Calculated properties

Formula	Case	Theory	Remark	Result
amorphous InZnO_x (In/Zn = 1/2)	O atom (of those within 4 Å) whose 1s level changes most at an O vacancy (charge +2)	r2SCAN with a full core hole	such values missed their lab check; a learned potential made the glass; some sites aren't minima in HSE06; some sites include a lasting rearrangement of the glass	arithmetic mean of the oxygen K-edge onsets of 31 sites (defined at 0.25 Mb, 1 eV spectral broadening, energy axis calibrated with the measured ZnO peak) 531.48 eV; lowest site-resolved O K-edge NEXAFS onset (31 sites, threshold of 0.25 Mb, spectra broadened by 1 eV and calibrated to the experimental peak of ZnO) 530.34 eV; O K-edge onset (σ = 0.25 Mb, 1 eV broadening, calibrated to expt. ZnO peak, max. of 31 sites) 532.23 eV; spread (1 s.d.) of the X-ray absorption onset at the oxygen K edge among 31 sites 0.39 eV; O K-edge absorption onset averaged over the 3 sites bonded to 2 In and 1 Zn (0.25 Mb threshold, 1 eV broadening, calibrated to the measured ZnO peak) 531.24 eV; O K-edge absorption onset averaged over the 8 sites bonded to 2 In and 2 Zn (0.25 Mb threshold, 1 eV broadening, calibrated to the measured ZnO peak) 531.57 eV
an extra O atom in amorphous Ni55W45	mean over cells	DFT-r2SCAN	not checked against measurements; the glass itself settled at a site, which makes this unsure; a cell of the glass isn't fully settled; the settled glass's own saddles weren't calculated, which makes the barrier unsure; a most stable site has a host atom moved to another place, and a lower one may have been missed; a learned potential made the glass	zero-point vibrational correction to Ea for diffusion -0.01 eV
Br-terminated Si(100)-(2×1) (one Br per dimer atom)	one impact of a neutral 15 eV Ar atom, incidence 0° from the normal, target 0.1 Å from the centre of the widest open gap between the top atoms, straight path 1.90 Å from Si located 1.2 Å below the top and 0.15 Å from Si located 2.5 Å below the top, T_slab = 0 K	r2SCAN molecular dynamics	not checked against measurements; the total energy wasn't well conserved; one trajectory, not a mean	Ar kinetic energy after reflection 0.52 eV; energy ratio E1/E0 of the scattered Ar projectile 3.5 %
clean AlN(10-10) slab	band of the C-H stretch of CH3 bonded to N (the 4th highest in wavenumber of 6 such; 2 modes per cell) at the reacting site after the step Hf(NMe2)4 → Hf(NMe2)3* + NMe2*, 0.9 nm² supercell	HSE06-D3(BJ)	the product may have lower forms	mean length of the bonds involved in the stretch 1.095 Å